Computed values

K2Ta2O3F6 (Pnma)
functional: r2SCAN
mean Bader charge (K): 0.92 e
mean Bader charge (Ta): 3.16 e
mean Bader charge (O): -1.22 e
mean Bader charge (F): -0.75 e